First-principles data

formula, space group, case, method, result
indium monophosphide, -, +3.6% shear strain between [110] and [001], WC, strain energy 4.460 meV atom⁻¹; σ_shear 1.568 GPa
zinc-blende cadmium monosulfide, -, +0.5% biaxial strain in the (110) plane, r²SCAN, strain energy 0.258 meV atom⁻¹; average in-plane stress (tensile positive) 0.448 GPa
2H-tungsten(IV) sulfide, #194, +2.25% uniaxial strain along [11-20], PET-OMat-S+D3(BJ) (machine-learned potential), strain energy 5.837 meV atom⁻¹; uniaxial tensile stress (negative in compression) 4.601 GPa
Al6As5Sb, P3m1, +1.5% biaxial strain in the (0001) plane, PET-OMat-S+D3(BJ) (machine-learned potential), strain energy 4.775 meV atom⁻¹; average in-plane stress (tensile positive) 2.121 GPa
orthorhombic ordered Rb0.75K0.25I, #65, -1% biaxial strain in the (001) plane, r²SCAN, strain energy 0.619 meV atom⁻¹; average in-plane stress (tensile positive) -0.208 GPa
monoclinic Zn6Te5S, #8, +1% biaxial strain in the (001) plane, rVV10, strain energy 1.559 meV atom⁻¹; average in-plane stress (tensile positive) 0.886 GPa
tetragonal MgLiCuSnS4, #82, "+3% biaxial strain in the (001) plane, other dimensions held", PBEsol, strain energy 13.06 meV atom⁻¹; average in-plane stress (tensile positive) 3.128 GPa
cubic intermetallic ScTiMn4, #216, -2% biaxial strain in the (111) plane, PET-OMat-S (machine-learned potential), strain energy 6.495 meV atom⁻¹; average in-plane stress (tensile positive) -4.175 GPa
tetragonal CsRbGeCl4, #107, +1% uniaxial strain along [110], LDA, strain energy 0.259 meV atom⁻¹; uniaxial tensile stress (negative in compression) 0.270 GPa
orthorhombic Sr2OIBr, #46, +1.5% biaxial strain in the (100) plane, rev-vdW-DF2, strain energy 2.066 meV atom⁻¹; average in-plane stress (tensile positive) 0.747 GPa
orthorhombic K2AgSb (potassium silver antimonide), #63, -0.75% uniaxial strain along [100], r²SCAN+SOC, strain energy 0.231 meV atom⁻¹; uniaxial tensile stress (negative in compression) -0.289 GPa
monoclinic Ag3Cd2BiO6 (silver cadmium bismuth oxide), #12, -1% biaxial strain in the (010) plane, MACE-MPA-0 (machine-learned potential), strain energy 1.694 meV atom⁻¹; average in-plane stress (tensile positive) -1.629 GPa
orthorhombic AlB2N3, #44, +1% biaxial strain in the (010) plane, r²SCAN, strain energy 2.859 meV atom⁻¹; average in-plane stress (tensile positive) 6.743 GPa
monoclinic ordered Al0.5Ga0.5SbO4, #3, +0.5% biaxial strain in the (001) plane, PBEsol, strain energy 0.580 meV atom⁻¹; average in-plane stress (tensile positive) 1.779 GPa
rhombohedral ordered PbS0.6Se0.4, #166, -1.5% uniaxial strain along [0001], BEEF-vdW, strain energy 1.013 meV atom⁻¹; uniaxial tensile stress (negative in compression) -0.716 GPa
cubic indium mononitride, -, "-4.5% biaxial strain in the (110) plane, other dimensions held", r²SCAN, strain energy 70.10 meV atom⁻¹; average in-plane stress (tensile positive) -17.39 GPa
rutile plumbic oxide, -, "+1.5% biaxial strain in the (110) plane, other dimensions held", PBEsol, strain energy 7.257 meV atom⁻¹; average in-plane stress (tensile positive) 5.235 GPa
monoclinic MgCd2Zn4O7 (magnesium cadmium zinc oxide), #8, "+1% biaxial strain in the (001) plane, other dimensions held", r²SCAN, strain energy 2.459 meV atom⁻¹; average in-plane stress (tensile positive) 3.591 GPa
Ga2AlP2As, Cm, -0.8% uniaxial strain along [100], PET-OMAD-S (machine-learned potential), strain energy 0.477 meV atom⁻¹; uniaxial tensile stress (negative in compression) -0.892 GPa
monoclinic yttrium pentaphosphide, #11, +1.6% uniaxial strain along [010], r²SCAN, strain energy 2.557 meV atom⁻¹; uniaxial tensile stress (negative in compression) 2.501 GPa
Y2NBi, P4/nmm, "+2% biaxial strain in the (110) plane, other dimensions held", HSE06, strain energy 10.61 meV atom⁻¹; average in-plane stress (tensile positive) 3.467 GPa
monoclinic K2CaIBr3, #8, +2% uniaxial strain along [010], PBEsol, strain energy 1.182 meV atom⁻¹; uniaxial tensile stress (negative in compression) 0.555 GPa
InGaAl2P4, Amm2, +0.5% biaxial strain in the (001) plane, GFN1-xTB (tight binding), strain energy 0.345 meV atom⁻¹; average in-plane stress (tensile positive) 0.475 GPa
rhombohedral ordered Mg0.6Zn0.4Se0.4Te0.6, #160, +1% biaxial strain in the (10-10) plane, r²SCAN, strain energy 1.406 meV atom⁻¹; average in-plane stress (tensile positive) 0.774 GPa